1. Si, Crᵢ–Au_Si pair, overall spin moment 3 μB when the defect charge is 0, 4 μB when it is -1: r2SCAN (remark: one charge would lose its carrier to a band; such energies were too low in their lab check) vertical emission energy for radiative capture of a hole by the defect in charge state -1 0.75 eV
2. baddeleyite-type HfO₂, Va_O–Ba_Hf pair, at the O site with 3 Hf neighbors (average distance 2.08 Å), spin moment 0 μB in the -2 charge state and 1 μB in the -3 charge state: HISS (remark: the host also self-traps holes; such values missed their lab check) vertical emission energy for radiative capture of a hole by the defect in charge state -3 5.48 eV
3. cubic O₃Sc₂ (Ia3̄), point defect Va_Sc, at the Sc site with 6 O neighbors (average distance 2.12 Å), spin moment 1 μB in the +2 charge state and 0 μB in the +1 charge state: DD-r²SCAN (remark: the same atoms are lower as another defect; the spin is unsure; may be a broken-symmetry spin state; such values missed their lab check) classical (Franck-Condon) emission energy for radiative electron capture at charge +2 4.06 eV, vertical defect-to-conduction-band transition energy, initial charge +1 6.68 eV, vertical hole photoionization energy of the defect in charge state +2 2.65 eV
4. sapphire (Al₂O₃), point defect Cuᵢ, overall spin moment 1 μB when the defect charge is +2, 0 μB when it is +1: HISS (remark: such values missed their lab check) classical (Franck-Condon) emission energy for radiative electron capture at charge +2 4.40 eV, vertical defect-to-conduction-band transition energy, initial charge +1 7.57 eV, vertical emission energy for radiative capture of a hole by the defect in charge state +1 1.87 eV, vertical hole photoionization energy of the defect in charge state +2 5.05 eV
5. GaAs (gallium arsenide), point defect Ir_Ga, overall spin moment 2 μB when the defect charge is 0, 3 μB when it is -1: r2SCAN (remark: the spin is unsure; such energies were too low in their lab check) classical (Franck-Condon) emission energy for radiative electron capture at charge 0 0.13 eV, vertical defect-to-conduction-band transition energy, initial charge -1 0.36 eV, vertical emission energy for radiative capture of a hole by the defect in charge state -1 0.59 eV, vertical hole photoionization energy of the defect in charge state 0 0.83 eV
6. HfZrO4 (Pc), W on Hf's site next to interstitial H, net spin 1 μB at charge -2 and 0 μB at charge -3, in a metastable form at charge -3: r2SCAN (remark: the host also self-traps holes; such energies were too low in their lab check) vertical emission energy for radiative capture of a hole by the defect in charge state -3 3.79 eV
7. 4H-CSi, Va_C–O_C pair, on a hexagonal C lattice site and a quasi-cubic C lattice site, respectively, total spin moment 1 μB in the +1 charge state and 0 μB in the 0 charge state: DD-r²SCAN (remark: such values missed their lab check) classical (Franck-Condon) emission energy for radiative electron capture at charge +1 1.09 eV, vertical defect-to-conduction-band transition energy, initial charge 0 2.16 eV, vertical emission energy for radiative capture of a hole by the defect in charge state 0 1.35 eV, vertical hole photoionization energy of the defect in charge state +1 2.41 eV
8. monoclinic O₂Zr (P2₁/c), point defect Cᵢ, total magnetization (μB): 1 for q = -1, 0 for q = -2, metastable minimum for q = -1: HISS (remark: one charge is never the lowest (negative U); the host also self-traps holes; such values missed their lab check) vertical emission energy for radiative capture of a hole by the defect in charge state -2 2.69 eV, vertical hole photoionization energy of the defect in charge state -1 5.06 eV
9. zircon-type HfO₄Si, point defect Zn_Hf, total magnetization (μB): 0 for q = 0, 1 for q = -1, metastable minimum for q = -1: HISS (remark: a lower electronic state was found; one charge is never the lowest (negative U); such values missed their lab check) classical (Franck-Condon) emission energy for radiative electron capture at charge 0 0.85 eV, vertical hole photoionization energy of the defect in charge state 0 7.36 eV
10. GaP (gallium phosphide), point defect Rh_Ga, overall spin moment 1 μB when the defect charge is +1, 0 μB when it is 0: HISS (remark: the spin is unsure; a lower electronic state was found; such values missed their lab check) classical (Franck-Condon) emission energy for radiative electron capture at charge +1 1.67 eV, vertical defect-to-conduction-band transition energy, initial charge 0 2.25 eV, vertical emission energy for radiative capture of a hole by the defect in charge state 0 0.29 eV, vertical hole photoionization energy of the defect in charge state +1 0.87 eV
11. wurtzite GaN (P63mc), Ca on Ga's site next to S on N's site, net spin 1 μB at charge +1 and 0 μB at charge 0: r2SCAN (remark: one charge would lose its carrier to a band; such energies were too low in their lab check) classical (Franck-Condon) emission energy for radiative electron capture at charge +1 2.11 eV, vertical hole photoionization energy of the defect in charge state +1 0.25 eV
12. cubic O₃Y₂ (Ia3̄), point defect Sb_Y, at the Y site with 6 O neighbors (average distance 2.28 Å), spin moment 0 μB in the -2 charge state and 1 μB in the -3 charge state: HSE06 (remark: it has rearranged away from the named sites; one charge is never the lowest (negative U); the host also self-traps holes; such energies were too low in their lab check) vertical emission energy for radiative capture of a hole by the defect in charge state -3 3.49 eV
13. α-quartz O₂Si (P3₂21), point defect Ag_Si, overall spin moment 2 μB when the defect charge is +1, 1 μB when it is 0: HSE06 (remark: the same atoms are lower as another defect; such energies were too low in their lab check) classical (Franck-Condon) emission energy for radiative electron capture at charge +1 6.14 eV, vertical hole photoionization energy of the defect in charge state +1 1.68 eV
14. anatase TiO2 (I41/amd), vacancy of Ti, net spin 1 μB at charge -1 and 0 μB at charge -2, in a metastable form at charge -2: r2SCAN (remark: one charge is never the lowest (negative U); the host also self-traps holes; such energies were too low in their lab check) vertical emission energy for radiative capture of a hole by the defect in charge state -2 0.26 eV
15. rhombohedral AlLaO₃, point defect N_O, overall spin moment 2 μB when the defect charge is +1, 1 μB when it is 0: r2SCAN (remark: one charge is never the lowest (negative U); the spin is unsure; such energies were too low in their lab check) classical (Franck-Condon) emission energy for radiative electron capture at charge +1 2.86 eV, vertical hole photoionization energy of the defect in charge state +1 1.53 eV
16. wurtzite AlN (P63mc), K on Al's site, net spin 0 μB at charge +2 and 1 μB at charge +1: HSE06 (remark: the spin is unsure; may be a broken-symmetry spin state; such energies were too low in their lab check) classical (Franck-Condon) emission energy for radiative electron capture at charge +2 4.27 eV, vertical hole photoionization energy of the defect in charge state +2 1.33 eV